First-principles data

dissociation of adsorbed Al(CH3)F2 into adsorbed Al(CH3)F and F on Ru(0001) / harmonic transition-state theory on RPBE//rev-vdW-DF2 / base-10 logarithm of the forward reaction rate constant in s⁻¹ at 200 °C 3.4 / base-10 logarithm of the forward reaction rate constant in s⁻¹ at 300 °C 5.2 / base-10 logarithm of the forward reaction rate constant in s⁻¹ at 400 °C 6.4 / log10 kb (s⁻¹ per site, unit coverages) at 300 °C 12.4 / log10 of the reaction probability per incident gas molecule at 300 °C -7.2